DFT results

A freestanding sheet of Zr$_{2}$Sn$_{2}$S$_{7}$Se in Pm, #6 (thickness 1 layer) was studied in r²SCAN+rVV10, where its conduction-band effective mass equals 0.37 m0.
Within MN12-SX, GaAlSe3 in Cmc21 is found to have a calculated band gap of 1.80 eV.
A sheet of HfPt2Se3Te3 in Cm (2 layers) was studied in r2SCAN, where its calculated E$_{g}$ (direct) equals 0.567 eV.
Within PBEsol, a (100) slab of Li$_{3}$NbO$_{4}$ in I4/mmm, #139 (4.1 Å slab) is found to have a surface energy γ of 0.46 J/m².
A (11$\bar{2}$0) slab of La$_{2}$ZnVO$_{6}$ in R$\bar{3}$, #148 (11.1 Å slab) was studied in PBEsol, where its net magnetic moment μ equals 0.10 μB/atom.
A (100) slab of UNCl in P4/nmm, #129 (11.4 Å slab) was studied in PBEsol (remark: doubtful), where its electron work function equals 3.11 eV.
Within r2SCAN, the (110) surface of MgWRh2 in P4/mmm (6.1 Å film) is found to have an electron work function of 4.41 eV.
A (10$\bar{1}$0) slab of D019 WIr$_{3}$ in P6$_{3}$/mmc, #194 (4.8 Å slab) was studied in HSE06 (remark: doubtful: it includes the strain energy of another functional's geometry), where its surface energy γ equals 3.30 J/m².